Simulation summary

Experimentally, VRh3 (Pm-3m) has a = 3.795 Å (L1_2). According to DFT-r2SCAN, VRh3 intermetallic (space group Pm-3m, #221) has a length of lattice vector a of 3.774 Å.